rhombohedral La₂I₂Cl [R3̄m, rhombohedral] by r2SCAN+rVV10 => exfoliation energy 14.12 meV/Å^2
monoclinic Mg₁₂Zn₁₁SiSe₂₄ [Pm, monoclinic] by HSEsol => ΔEf -1.1 eV per atom
tetragonal Co₆Zn₂CN [P4/mmm, tetragonal], (001)-oriented surface by DFT (r2SCAN) => E_surf 1.7 J m⁻²
PtS [P42/m] by r2SCAN, harmonic => r2SCAN wavenumber of the lowest Γ-point optical phonon (negative when imaginary) 79 1/cm, ω_max(Γ) (r2SCAN, no LO-TO splitting) 443 1/cm, minimum r2SCAN phonon frequency at cell-doubling zone-boundary points (negative if imaginary) 45 1/cm, wavenumber of the largest imaginary mode at the r²SCAN level (written as negative, 0 if absent) 0 1/cm, highest frequency in the r²SCAN phonon dispersion 443 1/cm, first moment of the normalized r2SCAN phonon density of states 244 1/cm
monoclinic Ba₇Ga₃₂SnO₅₆ [C2, monoclinic] by hybrid DFT (HSE06) => computed E_gap 3.6 eV
hexagonal Ti₆AlSn [P6̄m2, hexagonal] by DFT (r2SCAN) => equilibrium crystal shape (ECS) elongation 1.04, flatness of the Wulff construction 1, average surface energy of the equilibrium crystal shape 1.93 J m⁻², formation energy of a 5-nanometer particle -0.036 eV per atom, particle sphericity from the Wulff construction 0.95
alumotantite (AlTaO₄) by r2SCAN+rVV10 => shear modulus 144 GPa, elastic modulus (E) 366 GPa
tetragonal Sr₂H₂Te [I4/mmm, tetragonal] by hybrid DFT (HSE06) => computed E_gap 2.4 eV
K2PdS2 [Immm] by DFT (r2SCAN) => ρ 3.42 g cm⁻³, E_compound − E_competing phases -71 meV atom⁻¹, cohesive energy (E_coh) 3.42 eV per atom
Ta2Al4C5 [R-3m] by DFT (PBEsol) => ρ 7.18 g cm⁻³, E_compound − E_competing phases 49 meV atom⁻¹, density of states at the Fermi level 0.14 per eV per atom
RbYP2O7 [P21/c] by DFT (r2SCAN) => total magnetic moment per atom 0.0 Bohr magnetons per atom
cubic Zr₄Zn₂O [Fd3̄m, cubic], (110)-oriented surface by DFT (r2SCAN) => E_surf 1.8 J m⁻²
monoclinic SbTe₅ [P2/m, monoclinic] by r2SCAN+rVV10 => bulk elastic modulus 44 GPa
rhombohedral KSmSe₂ [R3̄m, rhombohedral] by DD-r2SCANH (remark: 4f levels left out) => bandgap difference (lowest direct − fundamental, DD-r2SCANH) 0.73 eV
orthorhombic ZnIn₂SnO₆ [Ibca, orthorhombic] by r2SCAN+rVV10 => bulk elastic modulus 171 GPa
stannite-type Cu₂FeSnSe₄ by DFT (r2SCAN) => cell volume per atom 23 A^3/atom
triclinic Ca₇FeNb₈F₄₈ [P1̄, triclinic] by DFT (r2SCAN) => ΔEf -3.5 eV per atom
cubic Pr₂O₃ [Ia3̄, cubic] by hybrid DFT (HSE06) (remark: 4f levels left out) => computed E_gap 5.0 eV [measured: Pr2O3 (phase not stated): band gap = 3.8 eV]
monoclinic Rb₃Bi₂I₆Br₃ [P2₁/c, monoclinic] by r2SCAN+rVV10 => total magnetic moment per atom 0.0 Bohr magnetons per atom
CsCl-type LuCd by RPA on RPBE's orbitals, for r2SCAN's lowest face => surface energy in the random phase approximation 1.20 J m⁻²
tetragonal Ag₂BeSiS₄ [I4̄, tetragonal] by hybrid DFT (HSE06) => computed E_gap 3.4 eV
orthorhombic BaCaBi₃ [Pnna, orthorhombic], (110)-oriented surface by DFT (r2SCAN) (remark: on (110), N next to Ba and Ca, H to Ba and Bi) => dissociation barrier of adsorbed NH₃ (r2SCAN) 1.24 eV, Ea(NH₃(g) dissociative adsorption, r2SCAN) 0.39 eV, ETS for NH₃ dissociation in r2SCAN 0.389 eV
orthorhombic NbSi [Pnma, orthorhombic] by r2SCAN+rVV10 => ΔEf -0.6 eV per atom
rhombohedral NiPtF₆ [R3̄, rhombohedral] by r2SCAN+rVV10 => ΔEf -1.9 eV per atom